First-principles data

We ran rev-vdW-DF2 on subsurface nitrogen occupying an interstitial position in Al-terminated NiAl(100) (1.5 N nm⁻², minimum-energy site for 2.15 Å ≤ depth ≤ 4.3 Å) and found that its z(N) − z(top atoms of clean surface) is -4.13 angstrom, its minimum N–Ni interatomic distance is 1.89 angstrom, its minimum N–Al interatomic distance is 1.93 angstrom and its AIM atomic charge q_N is -2.16 e.